## HfO2 [Pca21], Al on Hf's site next to N on O's site, in its lowest form at each charge
r²SCAN results
remark: the supercell may bias an open shell's anisotropy; not checked against measurements
lowest principal value of the elastic dipole (positive if it expands the crystal) (charge +1, Fermi level at the valence band top): 0.3 eV
middle principal value of the elastic dipole (positive if it expands the crystal) (charge +1, Fermi level at the valence band top): 1.8 eV
highest principal value of the elastic dipole (positive if it expands the crystal) (charge +1, Fermi level at the valence band top): 4.2 eV